According to rev-vdW-DF2, the reaction RuCp2* → Ru(Cp)* + (Cp)* on Ru(0001) precovered with 1.9 (Cp) per nm² (1.59 nm² cell) (remark: this method missed its lab check on clean surfaces' barriers; DFT didn't follow the whole path) has an intrinsic activation energy of the surface step, from the adsorbed reactant of 1.36 eV and an apparent activation barrier, referenced to the gas-phase reactant of 0.73 eV.
At the RPBE//rev-vdW-DF2 level, the reaction Rh(Cp)* → Rh(cyclo[CCHCHCHCH])* + H* on Rh(211) shows an intrinsic activation energy of the surface step, from the adsorbed reactant of 1.06 eV.
According to rev-vdW-DF2, the reaction Ta(NH)Cl3* → TaCl3* + NH* on N-terminated ε-TaN(10-11) (remark: this method missed its lab check; the saddle has no imaginary mode on a rigid slab; the barrier may be too low, as DFT didn't follow the whole path) has an intrinsic activation energy of the surface step, from the adsorbed reactant of 0.63 eV.
At the RPBE//rev-vdW-DF2 level, the reaction Mo((CH3)3CN)(NH)* → Mo((CH3)3CN)N* + H* on Mo/N-terminated β-Mo2N(001) (remark: the program warned about an electronic state) shows an intrinsic activation energy of the surface step, from the adsorbed reactant of 1.49 eV.
According to rev-vdW-DF2, scission of surface-bound CCHCHCHCHC into surface-bound CHCHCHCHC and a carbon adatom on Ir(111) (remark: this method missed its lab check) has an intrinsic activation energy of the surface step, from the adsorbed reactant of 1.95 eV.
At the r2SCAN+rVV10//rev-vdW-DF2 level, the reaction Mo((CH3)3CN)* → Mo* + (CH3)3CN* on Mo/Si-terminated tetragonal MoSi2(110) (remark: the same calculation in rev-vdW-DF2 missed its lab check; the saddle is mainly another motion than the bond's breaking) shows an intrinsic activation energy of the surface step, from the adsorbed reactant of 0.35 eV.
According to optB88-vdW//rev-vdW-DF2, F atom transfer from adsorbed AlFI to the Al-terminated Al3Ti(110) surface, leaving AlI* (remark: the same calculation in rev-vdW-DF2 missed its lab check) has an intrinsic activation energy of the surface step, from the adsorbed reactant of 0.57 eV.
According to r2SCAN+rVV10//rev-vdW-DF2, the reaction SiH3CH3* → CH3* + SiH3* on Si-terminated NiSi2(111) (remark: the same calculation in rev-vdW-DF2 missed its lab check) has an intrinsic activation energy of the surface step, from the adsorbed reactant of 1.58 eV and an apparent activation barrier, referenced to the gas-phase reactant of 1.30 eV.
At the optB88-vdW//rev-vdW-DF2 level, the reaction HN(CH3)2* → N(CH3)2* + H* on Al/Ir-terminated IrAl(110) (remark: the same calculation in rev-vdW-DF2 missed its lab check) shows an intrinsic activation energy of the surface step, from the adsorbed reactant of 0.96 eV and an apparent activation barrier, referenced to the gas-phase reactant of -0.31 eV.
According to r2SCAN+rVV10//rev-vdW-DF2, SiCl4* dissociation to SiCl3* and Cl* on the Ni/Si-terminated NiSi(111) surface with 2.6 preadsorbed Si atoms per nm² (1.16 nm² surface supercell) (remark: the same calculation in rev-vdW-DF2 missed its lab check on clean surfaces' barriers) has an intrinsic activation energy of the surface step, from the adsorbed reactant of 0.76 eV and an apparent activation barrier, referenced to the gas-phase reactant of 0.33 eV.
According to optB88-vdW//rev-vdW-DF2, the surface dissociation step CH3N* + * → CH3* + N* on Al/Co-terminated CoAl(110) (remark: the same calculation in rev-vdW-DF2 missed its lab check) has an intrinsic activation energy of the surface step, from the adsorbed reactant of 1.72 eV.
At the RPBE//rev-vdW-DF2 level, the AlCl3I* → AlCl2I* + Cl* step on the Al-terminated γ-TiAl(110) slab (remark: only an estimate, as no saddle converged) shows an intrinsic activation energy of the surface step, from the adsorbed reactant of 0.76 eV.
At the optB88-vdW//rev-vdW-DF2 level, cyclo[CH2CH2CH2CH2CH2CH]* → cyclo[CH2CH2CH2CH2CHCH]* + H* on Mo(110) (remark: the same calculation in rev-vdW-DF2 missed its lab check) shows an intrinsic activation energy of the surface step, from the adsorbed reactant of 0.34 eV.
At the optB88-vdW//rev-vdW-DF2 level, the reaction CH4* → CH3* + H* on Al/Ni-terminated NiAl(110) precovered with 5.3 CH3 per nm² (0.94 nm² surface supercell) (remark: the same calculation in rev-vdW-DF2 missed its lab check on clean surfaces' barriers) shows an intrinsic activation energy of the surface step, from the adsorbed reactant of 1.55 eV, an activation energy of the reverse reaction from the separately adsorbed products of 0.88 eV, an apparent activation barrier, referenced to the gas-phase reactant of 1.33 eV and a ΔE_a,app (covered − clean), with gas-phase reference states of 0.01 eV.
According to r2SCAN+rVV10//rev-vdW-DF2, O atom transfer from adsorbed MoOBr to the Si-terminated Mo3Si(110) surface, leaving MoBr* (remark: the same calculation in rev-vdW-DF2 missed its lab check) has an intrinsic activation energy of the surface step, from the adsorbed reactant of 0.99 eV.
At the RPBE//rev-vdW-DF2 level, the surface reaction CH3NH_ads → CH3_ads + NH_ads on Al3Ta(110), Al termination (remark: the program warned about an electronic state) shows an intrinsic activation energy of the surface step, from the adsorbed reactant of 2.11 eV.